When C7H4F2Se [P21/m] is calculated with r2SCAN+D3(BJ), the first-shell ⟨d⟩ at the F site is 1.340 Å. When monoclinic C$_{14}$F$_8$S$_2$ [P2$_1$/c, monoclinic] is calculated with HSE06+D3, the first-shell ⟨d⟩ at the F site is 1.334 Å.